DFT results

| Formula | Symmetry | Theory | Result |
|---|---|---|---|
| Sr2ZnIn3 | Pmm2 | DFT-r2SCAN | Zn–In nearest-neighbor distance 2.73 Å; closest In–In contact distance 2.89 Å; Sr–In nearest-neighbor distance 3.41 Å; Sr–Zn nearest-neighbor distance 3.46 Å |
| Sc4HfCo5 | P4/mmm | DFT-r2SCAN | Hf–Co nearest-neighbor distance 2.69 Å; Sc–Co nearest-neighbor distance 2.70 Å |